First-principles data

## CdMnSe$_{2}$ [Pm]
r2SCAN results
shortest Cd–neighbor distance in the first coordination shell: 2.639 Å
maximum distance from Cd to its first-shell neighbors: 2.659 Å

## Cd2STe [Cm]
r2SCAN results
shortest Cd–neighbor distance in the first coordination shell: 2.532 Å
maximum distance from Cd to its first-shell neighbors: 2.848 Å

## Cd$_{2}$Bi$_{2}$S$_{4}$IBr [Cm]
r2SCAN results
shortest Cd–neighbor distance in the first coordination shell: 2.615 Å
maximum distance from Cd to its first-shell neighbors: 2.955 Å

## Mg$_{3}$CdHgSSe$_{4}$ [Pm]
PBEsol results
shortest Cd–neighbor distance in the first coordination shell: 2.574 Å
maximum distance from Cd to its first-shell neighbors: 2.640 Å

## Mg2Cd3STe4 [Cm]
PBE results
shortest Cd–neighbor distance in the first coordination shell: 2.602 Å
maximum distance from Cd to its first-shell neighbors: 2.870 Å

## Mg$_{2}$Zn$_{3}$CdO$_{6}$ [Cm]
PBEsol results
shortest Cd–neighbor distance in the first coordination shell: 2.160 Å
maximum distance from Cd to its first-shell neighbors: 2.175 Å